Simulation summary

0.25 ML O(fcc)/Ir(111)-(2×2), C atom (bonded to 3 H and N; one of 2 alike) of intact adsorbed HNMe2, θ = 0.98 nm⁻²; PBEsol ΔSCF on r2SCAN+rVV10 geometries (remark: its lab check passed, but had no case like this); Fermi-referenced C 1s XPS binding energy calibrated to a single measured peak 285.20 eV
amorphous SiO$_2$ surface at a coverage of 4.1 OH per nm², C atom (in a molecule with no bond to the surface; bonded to 3 H and C; one of 2 alike) of intact adsorbed 3-hexyne, θ = 0.69 nm⁻²; HSE06 ΔSCF on r2SCAN+rVV10 geometries (remark: its lab check passed, but had no case like this; one small patch, and a learned potential made the glass; the surface is metastable, as it has a lower form); C 1s XPS binding energy referred to the vacuum level of the surface before adsorption and calibrated to a single measured peak 290.29 eV
pristine ruthenium (0001) substrate, C atom (in C2H6N; bonded to 3 H and N; one of 2 alike) of the adsorbed product of the step Hf(NMe2)4 → Hf(NMe2)3* + NMe2*, θ = 0.99 nm⁻²; PBEsol ΔSCF on r2SCAN+rVV10 geometries (remark: its lab check passed, but had no case like this; the product may have lower forms); Fermi-referenced C 1s XPS binding energy calibrated to a single measured peak 285.20 eV
amorphous HfO2 with 6.7 OH per nm², C atom (bonded to H and 2 C; one of 3 alike) of intact adsorbed pyridine, coverage 0.84 per nm²; HSE06 ΔSCF on r2SCAN+rVV10 geometries (remark: its lab check passed, but had no case like this; one small patch, and a learned potential made the glass); C 1s XPS binding energy referred to the vacuum level of the surface before adsorption and calibrated to a single measured peak 290.04 eV
bare (0001) surface of α-Al$_2$O$_3$, C atom (bonded to H and 3 F) of intact adsorbed CHF3, θ = 0.73 nm⁻²; PBEsol ΔSCF on r2SCAN+rVV10 geometries (remark: its lab check passed, but had no case like this; less sure, as electrons probably drifted into a level that the hole pulls down); C 1s XPS binding energy referred to the vacuum level of the surface before adsorption and calibrated to a single measured peak 297.87 eV
amorphous Si$_3$N$_4$ with NH$_2$ and NH surface densities of 4.3 and 4.3 nm⁻², respectively, C atom (in C6MoO6; bonded to O and Mo, and to N of the surface) of reacted Mo(CO)6 (turned into C6H2MoNO6 (with NH2 from the slab, on Si)), θ = 0.86 nm⁻²; PBEsol ΔSCF on r2SCAN+rVV10 geometries (remark: its lab check passed, but had no case like this; one small patch, and a learned potential made the glass; the surface is metastable, as it has a lower form; other products may be lower; less sure, as electrons probably drifted into a level that the hole pulls down); C 1s XPS binding energy referred to the vacuum level of the surface before adsorption and calibrated to a single measured peak 291.01 eV
pristine tungsten (110) substrate, C atom (in C2H5Al; bonded to 3 H and C) of reacted AlEt3 (split into C2H5Al (on W) and 2 × C2H5 (on W)), θ = 0.88 nm⁻²; PBEsol ΔSCF on r2SCAN+rVV10 geometries (remark: its lab check passed, but had no case like this; other products may be lower; the hole is probably overscreened in this small cell; a charge-transfer final state, so the main line may lie higher); Fermi-referenced C 1s XPS binding energy calibrated to a single measured peak 285.10 eV
Mo(110) with half a monolayer of O adsorbed at three-fold hollows in a (2×1) pattern, C atom (bonded to 3 F and C) of intact adsorbed CF3COOH, θ = 0.89 nm⁻²; PBEsol ΔSCF on r2SCAN+rVV10 geometries (remark: its lab check passed, but had no case like this; at best metastable, as a reacted form is lower); Fermi-referenced C 1s XPS binding energy calibrated to a single measured peak 292.06 eV
pristine NiSi(010) in the Pnma setting with b as the smallest lattice parameter, C atom (in C4F6, which has no bond to the surface; bonded to F and 2 C; one of 2 alike) of reacted octafluorocyclobutane (split into C4F6 (with no bond to the surface) and 2 × F (on Si)), θ = 0.89 nm⁻²; PBEsol ΔSCF on r2SCAN+rVV10 geometries (remark: its lab check passed, but had no case like this; the thin slab distorts; the surface is metastable, as it has a lower form; other products may be lower; a charge-transfer final state, so the main line may lie higher); Fermi-referenced C 1s XPS binding energy calibrated to a single measured peak 287.43 eV
pristine cobalt (0001) substrate, C atom (in C7H10Pt; bonded to 3 C and Pt) of reacted Pt(MeCp)Me3 (split into C7H10Pt (on Co) and 2 × CH3 (on Co)), θ = 1.19 nm⁻²; r2SCAN ΔSCF on r2SCAN+rVV10 geometries (remark: its lab check passed, but had no case like this; other products may be lower); Fermi-referenced C 1s XPS binding energy calibrated to a single measured peak 284.22 eV